{"compound": "amorphous 3:1:2 indium-gallium-zinc oxide", "system": "In atom (bonded to 5 O; to 6 O without the defect; 3.13 Å from the defect) at an O vacancy with one H 2.8 Å away (charge -1; as H on metal; the missing O was bonded to 1 In, 1 Ga and 2 Zn; the metals nearest to the vacant site are Ga at 1.5 Å, In at 1.8 Å, Zn at 2.7 Å, Zn at 2.9 Å and Zn at 3.0 Å)", "method": "DFT-r2SCAN", "remark": "such values missed their lab check, which had only other elements; a learned potential made the glass; it may ionize in a larger cell; metals trap two of the electrons, and in HSE06 such forms are almost never as stable as charge +1", "quadrupole coupling C_Q of ¹¹⁵In [MHz]": -432, "field-gradient asymmetry η": 0.80}
{"compound": "amorphous In-Ga oxide (In:Ga = 2:1)", "system": "In atom (bonded to 6 O at 2.10 to 2.42 Å), defect-free, quenched sample 5", "method": "DFT-r2SCAN", "remark": "such values missed their lab check, which had only other elements; a learned potential made the glass", "quadrupole coupling C_Q of ¹¹⁵In [MHz]": 193, "field-gradient asymmetry η": 0.59}
{"compound": "amorphous 3:2:1 indium-gallium-zinc oxide", "system": "In atom (bonded to 5 O; 3.85 Å from the defect) at interstitial H (charge -1; as H on metal; nearest metals Zn at 1.8 Å, In at 1.8 Å, In at 2.7 Å, Zn at 3.3 Å and Zn at 3.3 Å)", "method": "DFT-r2SCAN", "remark": "such values missed their lab check, which had only other elements; a learned potential made the glass; usually not the lowest form at this charge", "quadrupole coupling C_Q of ¹¹⁵In [MHz]": 238, "field-gradient asymmetry η": 0.64}
{"compound": "amorphous In-Ga-Zn oxide (In:Ga:Zn = 2:3:1)", "system": "In atom (bonded to 5 O at 2.07 to 2.23 Å) (the higher in coupling of 2 such), defect-free, quenched sample 4", "method": "HSE06 on r2SCAN geometries", "remark": "such values missed their lab check, which had only other elements; a learned potential made the glass", "quadrupole coupling C_Q of ¹¹⁵In [MHz]": 342}
{"compound": "amorphous indium zinc oxide with an atomic In:Zn ratio of 1:2", "system": "In atom (bonded to 6 O; to 5 O without the defect; 3.68 Å from the defect) at an O vacancy with one H 3.9 Å away (charge -1; as H on metal; the missing O was bonded to 1 In and 3 Zn; the metals nearest to the vacant site are In at 1.7 Å, Zn at 1.8 Å, In at 2.4 Å, In at 2.5 Å and Zn at 3.2 Å)", "method": "HSE06 on r2SCAN geometries", "remark": "such values missed their lab check, which had only other elements; a learned potential made the glass; it may ionize in a larger cell; metals trap two of the electrons, and in HSE06 such forms are almost never as stable as charge +1; includes a lasting rearrangement of the glass", "quadrupole coupling C_Q of ¹¹⁵In [MHz]": -233}
{"compound": "amorphous 1:2:1 indium-gallium-zinc oxide", "system": "In atom (bonded to 4 O; to 5 O without the defect; 2.45 Å from the defect) at an O vacancy (charge 0; the missing O was bonded to 1 In, 1 Ga and 1 Zn; nearest metals Ga at 1.6 Å, Zn at 1.8 Å, In at 2.5 Å, Zn at 3.2 Å and Ga at 3.3 Å)", "method": "DFT-r2SCAN", "remark": "such values missed their lab check, which had only other elements; a learned potential made the glass", "quadrupole coupling C_Q of ¹¹⁵In [MHz]": -225, "field-gradient asymmetry η": 0.20}
{"compound": "amorphous indium zinc oxide with an atomic In:Zn ratio of 1:5", "system": "In atom (bonded to 6 O at 2.10 to 2.32 Å), defect-free, quenched sample 6", "method": "DFT-r2SCAN", "remark": "such values missed their lab check, which had only other elements; a learned potential made the glass", "quadrupole coupling C_Q of ¹¹⁵In [MHz]": 177, "field-gradient asymmetry η": 0.45}
{"compound": "amorphous In-Ga-Zn oxide (In:Ga:Zn = 4:1:1)", "system": "In atom (bonded to 5 O; 3.48 Å from the defect) at an O vacancy (charge +2; the missing O was bonded to 2 In and 1 Ga; nearest metals Ga at 2.2 Å, In at 2.3 Å, In at 2.4 Å, Zn at 3.0 Å and In at 3.0 Å)", "method": "LAK on r2SCAN geometries", "remark": "such values missed their lab check, which had only other elements; a learned potential made the glass; includes a lasting rearrangement of the glass; the sign means little, as η is near 1", "quadrupole coupling C_Q of ¹¹⁵In [MHz]": -150}
{"compound": "amorphous In-Ga-Zn oxide (In:Ga:Zn = 5:1:3)", "system": "In atom (bonded to 5 O; to 6 O without the defect; 2.74 Å from the defect) at an O vacancy (charge +2; the missing O was bonded to 2 In and 2 Zn; nearest metals Zn at 2.4 Å, In at 2.6 Å, Zn at 2.6 Å, In at 2.7 Å and In at 3.3 Å)", "method": "HSE06 on r2SCAN geometries", "remark": "such values missed their lab check, which had only other elements; a learned potential made the glass; includes a lasting rearrangement of the glass", "quadrupole coupling C_Q of ¹¹⁵In [MHz]": -326}
{"compound": "amorphous InGaZnO4 of low density (5.53 g/cm³)", "system": "In atom (bonded to 5 O; 3.81 Å from the defect) at an O vacancy with one H 4.3 Å away (charge +1; as H on metal; the missing O was bonded to 3 Ga and 1 Zn; the metals nearest to the vacant site are Ga at 2.1 Å, Zn at 2.2 Å, Ga at 2.4 Å, Ga at 2.5 Å and Ga at 3.1 Å)", "method": "HSE06 on r2SCAN geometries", "remark": "such values missed their lab check, which had only other elements; a learned potential made the glass; the structure isn't a minimum in HSE06", "quadrupole coupling C_Q of ¹¹⁵In [MHz]": 121}
{"compound": "amorphous In-Ga oxide (In:Ga = 1:1)", "system": "In atom (bonded to 6 O; 3.18 Å from the defect) at interstitial H (charge -1; as H on metal; nearest metals In at 1.8 Å, In at 2.1 Å, Ga at 2.7 Å, In at 3.2 Å and Ga at 3.4 Å)", "method": "DFT-r2SCAN", "remark": "such values missed their lab check, which had only other elements; a learned potential made the glass; usually not the lowest form at this charge; includes a lasting rearrangement of the glass", "quadrupole coupling C_Q of ¹¹⁵In [MHz]": 209, "field-gradient asymmetry η": 0.59}
{"compound": "amorphous In-Ga-Zn oxide (In:Ga:Zn = 1:3:2)", "system": "In atom (bonded to 5 O at 2.05 to 2.34 Å), defect-free, quenched sample 6", "method": "HSE06 on r2SCAN geometries", "remark": "such values missed their lab check, which had only other elements; a learned potential made the glass", "quadrupole coupling C_Q of ¹¹⁵In [MHz]": -258}
{"compound": "amorphous indium gallium oxide with an atomic In:Ga ratio of 1:2", "system": "In atom (bonded to 5 O at 2.09 to 2.21 Å), defect-free, quenched sample 5", "method": "HSE06 on r2SCAN geometries", "remark": "such values missed their lab check, which had only other elements; a learned potential made the glass", "quadrupole coupling C_Q of ¹¹⁵In [MHz]": 354}
{"compound": "amorphous indium zinc oxide with an atomic In:Zn ratio of 1:1", "system": "In atom (bonded to 5 O at 2.08 to 2.19 Å), defect-free, quenched sample 5", "method": "HSE06 on r2SCAN geometries", "remark": "such values missed their lab check, which had only other elements; a learned potential made the glass", "quadrupole coupling C_Q of ¹¹⁵In [MHz]": 185}
{"compound": "amorphous indium gallium oxide with an atomic In:Ga ratio of 1:5", "system": "In atom (bonded to 6 O; to 5 O without the defect; 3.74 Å from the defect) at an O vacancy holding one H (charge +1; as H on metal; the missing O was bonded to 3 Ga; nearest metals Ga at 1.5 Å, Ga at 1.9 Å, Ga at 3.4 Å, Ga at 3.6 Å and Ga at 3.6 Å)", "method": "LAK on r2SCAN geometries", "remark": "such values missed their lab check, which had only other elements; a learned potential made the glass; includes a lasting rearrangement of the glass", "quadrupole coupling C_Q of ¹¹⁵In [MHz]": 199}
{"compound": "amorphous 4:2:3 indium-gallium-zinc oxide", "system": "In atom (bonded to 5 O; 3.07 Å from the defect) at an O vacancy with one H 2.8 Å away (charge -1; as H on metal; the missing O was bonded to 3 In; the metals nearest to the vacant site are In at 1.9 Å, In at 2.0 Å, In at 2.5 Å, In at 3.1 Å and In at 3.2 Å)", "method": "LAK on r2SCAN geometries", "remark": "such values missed their lab check, which had only other elements; a learned potential made the glass; metals trap two of the electrons, and in HSE06 such forms are almost never as stable as charge +1", "quadrupole coupling C_Q of ¹¹⁵In [MHz]": -221}